| crystal | symmetry | case | method | result |
|---|---|---|---|---|
| CuGaSeTe | - | 2D form | PBEsol | mean NN distance 2.417 Å; geometric thickness (center to center of the outermost atoms) 4.049 Å; a-axis lattice constant 3.962 Å; average distance from the Cu site to its 4 nearest neighbors 2.330 Å |
| TiTaCo₆ | P4/mmm | +1.12% shear strain between [110] and [001] | LDA | mean NN distance 2.467 Å; shortest Ta–X distance (X in the first shell) 2.495 Å; maximum distance from Ta to its first-shell neighbors 2.525 Å |